Calculated properties

Within r²SCAN, a neutral Ta vacancy (site 1 of 3) in Ta5WMo6 [Immm] (24-atom cell) is found to have a N(E) within ~0.4 eV of E_F of 0.697 states/eV per atom.
Within HSE12, a Mn-on-Al substitution (Mn_Al) (12-fold site) in epsilon-Al8Fe5 (1 in every 16 substituted) is found to have a N(E) within ~0.4 eV of E_F of 0.232 states/eV per atom, a spin polarization near E_F of -7.20 % and a maximum site-projected spin moment of 3.368 μB.
A neutral Sb monovacancy (V_Sb) in Cr3Si-type Nb3Sb (cell size N_atoms = 32) was studied in PBEsol, where its N(E) within ~0.4 eV of E_F equals 0.968 states/eV per atom.
A Se-on-P substitution (Se_P) in YLaP2 [No. 166] (x_Se = 12.5%) was studied in r²SCAN, where its N(E) within ~0.4 eV of E_F equals 0.156 states/eV per atom.
A neutral Sb monovacancy (V_Sb) in La5Sb3Br [No. 193] (cell size N_atoms = 36) was studied in r²SCAN, where its N(E) within ~0.4 eV of E_F equals 0.814 states/eV per atom.
Within r²SCAN, a F-on-O substitution (F_O) in La5B2N4O2 [No. 2] (1 in every 4 substituted) is found to have a N(E) within ~0.4 eV of E_F of 0.259 states/eV per atom.
Within PBEsol, Cs6Sn2Bi3Sb3 [P1] (remark: doubtful: it relaxed to a cell whose proportions differ from the given one's by over 8%) is found to have a N(E) within ~0.4 eV of E_F of 0.180 states/eV per atom and a formation energy referenced to the Cm phases of Cs3SnSb3 and Cs3SnBi3 of 4.05 meV per atom.
Within PBEsol, a neutral Sn-on-Pd antisite (site 1 of 3) in Pd5Sn [Cmmm] (36-atom cell) is found to have a N(E) within ~0.4 eV of E_F of 0.635 states/eV per atom.
Within HSE06, a Ge-on-Al substitution (Ge_Al) (site 2 of 7) in Al4W [No. 8] (1 in every 24 substituted) is found to have a N(E) within ~0.4 eV of E_F of 0.192 states/eV per atom.
A neutral Sn vacancy in ScZr3Sn2 [P-4m2] (24-atom cell) was studied in HSE06, where its N(E) within ~0.4 eV of E_F equals 0.692 states/eV per atom.
MoTi2 [No. 139] was studied in optB88-vdW, where its N(E) within ~0.4 eV of E_F equals 1.528 states/eV per atom.
Within optB88-vdW, a Ga-on-Pt substitution (Ga_Pt) in PdPt2 [No. 139] (1 in every 18 substituted) is found to have a N(E) within ~0.4 eV of E_F of 1.352 states/eV per atom.
Within PBEsol, Na substituting for Ca in CaHfPd6 [P4/mmm] (1 in 4) is found to have a N(E) within ~0.4 eV of E_F of 0.679 states/eV per atom.
Within AM05, a neutral Mg vacancy (next to 2 Cu and 10 Mg) in Mg14NbCu [P-6m2] (48-atom cell) is found to have a N(E) within ~0.4 eV of E_F of 0.453 states/eV per atom.
A neutral Nb monovacancy (V_Nb) in Al2Co4NbTi [No. 115] (cell size N_atoms = 32) was studied in PBEsol, where its N(E) within ~0.4 eV of E_F equals 0.762 states/eV per atom.
Within HISS, a neutral In monovacancy (V_In) in InSc4S2 [No. 63] (cell size N_atoms = 28) is found to have a N(E) within ~0.4 eV of E_F of 0.479 states/eV per atom.
Within HSE06, Ir2CoFe13 [No. 123] is found to have a N(E) within ~0.4 eV of E_F of 0.390 states/eV per atom, a spin polarization near E_F of -47.85 %, a maximum site-projected spin moment of 3.209 μB and a formation energy referenced to the P4/mmm phases of Fe13Ir3 and Fe13Co3 of 2.375 meV per atom.
Within r2SCAN+SOC, a neutral I monovacancy (V_I) in Pb2AsI [No. 160] (cell size N_atoms = 28) is found to have a N(E) within ~0.4 eV of E_F of 0.211 states/eV per atom.
Within PBEsol, neutral Ti on the Ta site (Ti_Ta) in TaTiHf2N [No. 123] (cell size N_atoms = 30) is found to have a N(E) within ~0.4 eV of E_F of 0.789 states/eV per atom.
An In-on-Ga substitution (In_Ga) (4-fold site) in Ga4FeSr [No. 51] (1 in every 16 substituted) was studied in r²SCAN, where its N(E) within ~0.4 eV of E_F equals 0.405 states/eV per atom, its spin polarization near E_F equals -31.10 %, its cell spin magnetic moment equals 6.673 μB and its maximum site-projected spin moment equals 2.196 μB.
Within HSE12s, a Rh-on-Ir substitution (Rh_Ir) in Cu3Au-type Ir3Ta (1 in every 24 substituted) is found to have a N(E) within ~0.4 eV of E_F of 0.220 states/eV per atom.
Within HISS, a S-on-N substitution (S_N) (site 7 of 8) in Cr3Mo5N8 [No. 156] (x_S = 12.5%) is found to have a N(E) within ~0.4 eV of E_F of 0.314 states/eV per atom.
Within HSE06, AlTi2C [No. 160] is found to have a N(E) within ~0.4 eV of E_F of 0.276 states/eV per atom.
Within HSE06, a Cd-on-Cu substitution (Cd_Cu) in Cu3Au-type Cu3Pt (1 in every 24 substituted) is found to have a N(E) within ~0.4 eV of E_F of 0.224 states/eV per atom.
Within HSE06, Cr2WNb [No. 123] is found to have a N(E) within ~0.4 eV of E_F of 0.528 states/eV per atom.
Within HSE06, Mg5Si3 [No. 140] is found to have a N(E) within ~0.4 eV of E_F of 0.244 states/eV per atom.
An As-on-Se substitution (As_Se) in SnHgCu2SeTe3 [No. 8] (1 in every 4 substituted) was studied in LDA, where its N(E) within ~0.4 eV of E_F equals 0.274 states/eV per atom.
A Sn-on-W substitution (Sn_W) in WGe2 (tungsten digermanide) [No. 139] (1 in every 9 substituted) was studied in SOGGA11, where its N(E) within ~0.4 eV of E_F equals 0.326 states/eV per atom.
A neutral Al monovacancy (V_Al) (next to 6 Al, 3 Co, 3 Ir and 2 Pt) in Al5PtCo2Ir2 [No. 12] (cell size N_atoms = 30) was studied in rMS-RPBEl, where its N(E) within ~0.4 eV of E_F equals 0.358 states/eV per atom.
A Pd-on-Ir substitution (Pd_Ir) in Cu3Au-type Ir3Nb (1 in every 24 substituted) was studied in r²SCAN, where its N(E) within ~0.4 eV of E_F equals 0.385 states/eV per atom.
A C-on-B substitution (C_B) in Ir2BaB2 [No. 139] (1 in every 10 substituted) was studied in r²SCAN, where its N(E) within ~0.4 eV of E_F equals 0.276 states/eV per atom.
A Mn-on-Fe substitution (Mn_Fe) in cubic perovskite strontium ferrate(IV) (1 in every 8 substituted) was studied in PBEsol, where its N(E) within ~0.4 eV of E_F equals 0.276 states/eV per atom, its spin polarization near E_F equals -11.03 %, its cell spin magnetic moment equals 26.89 μB and its maximum site-projected spin moment equals 2.712 μB.